Computed values

crystal  system  method  remark  result
AlN(0001) slab with three F adatoms per four first-layer Al atoms  C atom (bonded to 3 H and Si, and to Al of the surface; one of 2 alike) of intact adsorbed SiMe3Cl, coverage = 1.00/nm2  r2SCAN+rVV10  the slab has an unscreened polarization field; at best metastable, as a reacted form is lower; a bond of the surface opens  shortest bond length C-H 1.10 Å; longest bond length C-H 1.11 Å; bond length C-Si 1.87 Å; bond length C-Al (to the surface) 2.35 Å; height above the adsorbate-free surface's top heavy atom 0.5 Å
distorted, bare (100) slab of cubic TaN  C atom (bonded to 2 H, N and C; one of 4 alike) of intact adsorbed SiH2(NEt2)2, coverage = 0.65/nm2  r2SCAN+rVV10  the thin slab distorts; the surface is metastable, as it has a lower form  shortest bond length C-H 1.09 Å; longest bond length C-H 1.10 Å; bond length C-N 1.50 Å; bond length C-C 1.52 Å; height above the adsorbate-free surface's top heavy atom 2.6 Å
Ir(111), with a quarter layer of O in fcc hollows (2×2)  C atom (bonded to 3 H and N; one of 4 alike) of intact adsorbed SiH2(NMe2)2, coverage 0.98 per nm²  r2SCAN+rVV10  at best metastable, as a reacted form is lower  shortest bond length C-H 1.09 Å; longest bond length C-H 1.10 Å; bond length C-N 1.46 Å; height above the adsorbate-free surface's top heavy atom 2.2 Å
hydroxyl-terminated wurtzite ZnO(0001) with bridging OH at a surface density of 5.6 nm⁻²  C atom (in C6H15InN; bonded to 3 H and N; one of 2 alike) of the adsorbed product of the step O-H* + InMe2(dmp) → O-InMe(dmp)* + CH4 (dmp = 3-dimethylaminopropyl), coverage = 0.92/nm2  r2SCAN+rVV10  the slab has an unscreened polarization field; the product may have lower forms  shortest bond length C-H 1.09 Å; longest bond length C-H 1.10 Å; bond length C-N 1.46 Å; height above the adsorbate-free surface's top heavy atom 2.0 Å
Pt(111) (clean surface)  C atom (bonded to 3 H and C; C-C 1.51 Å) of intact adsorbed acetylacetone (enol), coverage = 0.94/nm2  r2SCAN+rVV10  -  shortest bond length C-H 1.09 Å; longest bond length C-H 1.10 Å; height above the adsorbate-free surface's top heavy atom 3.1 Å
bare 4H-SiC(11-20)  C atom (bonded to 3 H and C) of intact adsorbed acetic acid, coverage 0.93 per nm²  r2SCAN+rVV10  at best metastable, as a reacted form is lower  shortest bond length C-H 1.09 Å; longest bond length C-H 1.10 Å; bond length C-C 1.51 Å; height above the adsorbate-free surface's top heavy atom 2.2 Å
Ta(110) (clean surface)  C atom (bonded to 3 H and Si, and to Ta of the surface) of intact adsorbed SiMe3(NHSiMe3), coverage = 0.81/nm2  r2SCAN+rVV10  -  shortest bond length C-H 1.09 Å; longest bond length C-H 1.11 Å; bond length C-Si 1.86 Å; bond length C-Ta (to the surface) 2.78 Å; height above the adsorbate-free surface's top heavy atom 2.8 Å
clean NiSi(010) (Pnma setting, b the shortest axis)  C atom (in C8H24N4Ta; bonded to 3 H and N; one of 8 alike) of reacted Ta(NMe2)5 (split into C8H24N4Ta (on Ni and Si) and C2H6N (on Ni and Si)), coverage = 0.44/nm2  r2SCAN+rVV10  the thin slab distorts; the surface is metastable, as it has a lower form; other products may be lower  shortest bond length C-H 1.09 Å; longest bond length C-H 1.10 Å; bond length C-N 1.46 Å; height above the adsorbate-free surface's top heavy atom 5.4 Å
bare GaN (10-10) substrate  C atom (bonded to 3 H and C) of intact adsorbed Pt(MeCp)Me3, coverage = 1.01/nm2  r2SCAN+rVV10  partly dissociated, with a bond stretched by over 18%; at best metastable, as a reacted form is lower  shortest bond length C-H 1.09 Å; longest bond length C-H 1.10 Å; bond length C-C 1.49 Å; height above the adsorbate-free surface's top heavy atom 3.2 Å
W(110) (clean surface)  C atom (in C4H10O2P; bonded to 2 H and 2 C; one of 2 alike) of reacted BuPO3H2 (split into C4H10O2P (on W) and OH (on W)), coverage = 0.67/nm2  r2SCAN+rVV10  other products may be lower  shortest bond length C-H 1.10 Å; longest bond length C-H 1.11 Å; bond length C-C 1.52 Å; height above the adsorbate-free surface's top heavy atom 3.5 Å
clean surface of Al2O3 in the amorphous phase  C atom (bonded to 3 H, and to Al of the surface) of intact adsorbed GaMe3, coverage = 0.90/nm2  r2SCAN+rVV10  one small patch, and a learned potential made the glass; partly dissociated, with a bond stretched by over 18%; at best metastable, as a reacted form is lower  shortest bond length C-H 1.09 Å; longest bond length C-H 1.10 Å; bond length C-Al (to the surface) 2.03 Å; height above the adsorbate-free surface's top heavy atom 1.8 Å
surface-hydroxylated m-HfO2(-111) (2.3 OH_t and 2.3 OH_br per nm²)  C atom (in C16H41HfN4; bonded to 3 H and C; one of 8 alike) of reacted Hf(NEt2)4 (turned into C16H41HfN4 (with H from the slab, on O)), coverage = 0.57/nm2  r2SCAN+rVV10  other products may be lower  shortest bond length C-H 1.09 Å; longest bond length C-H 1.10 Å; bond length C-C 1.53 Å; height above the adsorbate-free surface's top heavy atom 1.6 Å